First-principles data

Crystal	Space group	System	Method	Defect formation enthalpy ΔHf [eV]
NaNb2O4	#57	neutral O vacancy, O-rich growth conditions	r2SCAN meta-GGA	5.27
BiScSe3	#11	neutral Bi vacancy, Bi-rich growth conditions	r2SCAN meta-GGA	2.42
Ag2HgSiTeSe3	Cm	neutral Se vacancy, Se-rich	r2SCAN+rVV10	1.69
Sr2Ca2MnFe3O12	Pm	neutral O vacancy, O-rich	r2SCAN+U	0.45
indium(II) selenide	#164	neutral In vacancy, In-rich growth conditions	r2SCAN+rVV10	2.08
V2RuGe	#40	neutral vanadium vacancy, V-rich growth conditions	r2SCAN meta-GGA	1.69
Ca2Rh2As	C2/c	neutral Ca vacancy, Ca-rich	r2SCAN meta-GGA	2.72
Na5Gd4Si4O16F	#82	neutral Si vacancy, Si-rich growth conditions	r2SCAN meta-GGA	12.79
Y2Ir2O7	Fd-3m	neutral O vacancy, O-rich	DFT (PBEsol)	3.77
ZrSi2O6	C2/c	neutral Zr vacancy, Zr-rich	r2SCAN meta-GGA	16.40
Rb2TiSi6O15	#9	neutral O vacancy, O-rich growth conditions	r2SCAN meta-GGA	5.43
NaAuSn	#44	neutral Na vacancy, Na-rich growth conditions	r2SCAN meta-GGA	1.52
ScTi4N6	Cmcm	neutral N vacancy, N-rich	r2SCAN meta-GGA	2.79
LiGa3As2Te2	#115	neutral Ga vacancy, Ga-rich growth conditions	r2SCAN+rVV10	3.16
Y2CuS	#63	neutral Cu vacancy, Cu-rich growth conditions	r2SCAN meta-GGA	1.05
Ho2IrGa3	#8	neutral Ga vacancy, Ga-rich growth conditions	r2SCAN meta-GGA	1.66
Pd4Cu5Si	#2	neutral Cu vacancy, Cu-rich growth conditions	r2SCAN meta-GGA	0.86
SrPd2Ga2	#129	neutral Sr vacancy, Sr-rich growth conditions	r2SCAN meta-GGA	3.26
BaPd2S4	#11	neutral Pd vacancy, Pd-rich growth conditions	r2SCAN+rVV10	2.45
CuAu-I ordered InGaAs2	#115	neutral In vacancy, In-rich growth conditions	r2SCAN+rVV10	3.45
BaPd2BiSb	#11	neutral Ba vacancy, Ba-rich growth conditions	r2SCAN+rVV10	4.29
SrNb8O14	#55	neutral O vacancy, O-rich growth conditions	r2SCAN meta-GGA	5.12
Ca3Mn2Ir2O12	#1	neutral O vacancy, O-rich growth conditions	r2SCAN meta-GGA	2.48
Tb2PbTe	#141	neutral Te vacancy, Te-rich growth conditions	r2SCAN+rVV10	4.62
Y7Pt2Se2	#44	neutral Y vacancy, Y-rich growth conditions	r2SCAN meta-GGA	1.56
perovskite NdCu3Mn4O12	Im-3	neutral O vacancy, O-rich	r2SCAN meta-GGA	3.05
Hf2TiC3	#164	neutral C vacancy, C-rich growth conditions	r2SCAN meta-GGA	0.94
GdNi7O12	Im-3	neutral O vacancy, O-rich	r2SCAN meta-GGA	2.17
Li6Cu8ZnMo12O48	#1	neutral O vacancy, O-rich growth conditions	r2SCAN meta-GGA	1.95
Na3AgS2	#72	neutral S vacancy, S-rich growth conditions	r2SCAN meta-GGA	3.75
double perovskite NaLa2IrO6	-	neutral O vacancy, O-rich growth conditions	r2SCAN meta-GGA	3.74
LTT La2CoO4	-	neutral O vacancy, O-rich growth conditions	r2SCAN+U	5.34